Crystal & Space group & System & Functional & WF [eV] \\
\hline
CuNi₃Ca₂Si₂ & P3m1, trigonal & (0001) surface plane, Cu-terminated, with Si beneath & r²SCAN & 4.8 \\
Cr5Se8 & C2/m & (20-1) surface, ending in 3 Se over Se & r²SCAN & 6.1 \\
Ti₅Si₃B & P6₃/mcm, hexagonal & (0001) surface plane, Ti₂B-terminated, with Ti₃Si₃ beneath & r²SCAN & 2.8 \\
Pt₃Ba₂O₈ & C2/m, monoclinic & (110) surface plane, O-terminated, with O and Ba beneath & r²SCAN & 4.1 \\
BaPt4Ge12 & Im-3 & (211) surface, ending in Ge over Pt (out of Pt2Ge2), Ge, Ge and Ge & r²SCAN & 4.2 \\
La2Co3NiP4 & P-4m2 & (101) surface, ending in half a plane of La over CoP & r²SCAN & 2.7 \\
CaMnFeP2 & I-4m2 & (001) surface, ending in P over MnFe & r²SCAN & 5.7 \\
Al₂ZnAg & R3̄m, rhombohedral & (101̄1) surface plane, Al-terminated, with Ag beneath & r²SCAN & 4.3 \\